DFT results

Calculations on Pb2BrI3 in P3m1 with SevenNet-l3i5+D3(BJ) (machine-learned potential) yield a bulk modulus B of 13 GPa.
Calculations on PtPdNiSi in Pmc21 with PET-OMat-S (machine-learned potential) yield a bulk modulus B of 174 GPa.
With DFT (PBE), we obtain for Al3PAs2 in Imm2 a bulk modulus B of 72 GPa.
Calculations on Ba2Sb in I4/mmm with PET-OMAD-S (machine-learned potential) yield a bulk modulus B of 25 GPa.
Calculations on rhombohedral TiMoN<sub>2</sub> in R-3m, no. 166 with PET-OMAD-S (machine-learned potential) yield a bulk modulus B of 296 GPa.
As measured, Sn (I4/mmm) has a bulk modulus of 56.65 GPa (body-centered tetragonal, high-pressure phase, extrapolated to zero pressure, diamond anvil XRD). Calculations on bct Sn in I4/mmm with DFT-LDA yield a bulk modulus B of 59 GPa.
With PET-MAD-S 1.6 (machine-learned potential), we obtain for NbW3C2N2 in Pmm2 a bulk modulus B of 299 GPa.
Calculations on cubic Co<sub>3</sub>RhAl<sub>4</sub> in Im-3m, no. 229 (keeping the Ru<sub>3</sub>RhAl<sub>4</sub> lattice) with PET-OMat-S (machine-learned potential) yield a bulk modulus B of 112 GPa.
With MACE-MPA-0 (machine-learned potential), we obtain for tetragonal MgHg<sub>4</sub>S<sub>5</sub> in I-4m2, no. 119 (keeping the CdHg<sub>4</sub>S<sub>5</sub> lattice) a bulk modulus B of 44 GPa.
With SevenNet-0 (machine-learned potential), we obtain for monoclinic Zr<sub>2</sub>WHfSi<sub>4</sub> in Pm, no. 6 a bulk modulus B of 159 GPa.
Calculations on tetragonal SnGeS<sub>2</sub> in P4/mmm, no. 123 with DFT (PBE) yield a bulk modulus B of 58 GPa.
With PET-OMat-S (machine-learned potential), we obtain for tetragonal TiMoC in I-4m2, no. 119 a bulk modulus B of 189 GPa.